Calculated properties

a (010)-oriented Hg3STe2 surface (space group Imm2) (20.1-Å-thick slab) was studied in r2SCAN meta-GGA, where its electron affinity (EA) equals 4.9 eV.

Within HSE06 hybrid DFT, a neutral Li interstitial (Li_i) in MgPb2SnTe4 (space group P2/m) (relative to the pure elements, supercell of 32 atoms) (remark: doubtful: it includes the strain energy of another functional's geometry) is found to have an E_f of -0.2 eV.

Within MACE-MPA-0 (machine-learned potential), P at the Sb position (P_Sb) in ordered LaAs0.5Sb0.5 (space group R-3m) (1 in every 7 substituted) is found to have a substitution energy E_sub of -0.4 eV.

Within r2SCAN meta-GGA, Zn3S2Se (space group P3m1) is found to have a length of lattice vector a of 3.874 Å, a c-axis length of 9.496 Å, a mass density of 4.564 g/cm^3, an average nearest-neighbor distance of 2.349 Å and a minimum interatomic distance of 2.328 Å.

a (001)-oriented AgSn2Bi surface (space group Cmcm) (4.3-Å-thick slab) was studied in r2SCAN meta-GGA, where its γ_surf equals 0.4 J m-2.

Pb at the Ru position (Pb_Ru) in B2 TiRu (25% Pb doping) was studied in DFT (PBEsol), where its average DOS within approximately ±0.4 eV of the Fermi level equals 0.857 states/eV per atom.

Within rev-vdW-DF2, Se at the As position (Se_As) (site 1 of 3) in In8N3As5 (space group Pmm2) (1 in every 10 substituted) (remark: doubtful: it includes the strain energy of another functional's geometry) is found to have a substitution energy E_sub of -0.8 eV.

Cd at the Ni position (Cd_Ni) in O1-NiO2 (space group P-3m1) (5.56% Cd doping) was studied in r2SCAN+D3(BJ), where its total spin moment m_s of the cell equals 2 μB and its maximum site-projected spin moment equals 0.294 μB.

Within HSE06 hybrid DFT, Se substituting for P (site 1 of 2) in AlB3P2As2 (space group P3m1) (1 in 8) (remark: doubtful: it includes the strain energy of another functional's geometry) is found to have a substitution energy E_sub of 1.9 eV.

The (100) surface of CaAlSi (space group I41md) (6.3 Å film) was studied in DFT-LDA, where its work function Φ equals 3.9 eV.

Within r2SCAN meta-GGA, the (11-20) surface of VWTaC3 (space group P3m1) (9.2 Å film) is found to have a work function Φ of 4.2 eV.

a (10-10)-oriented Ti2Pt3Cu3 surface (space group R32) (6.1-Å-thick slab) was studied in r2SCAN meta-GGA, where its γ_surf equals 2.0 J m-2.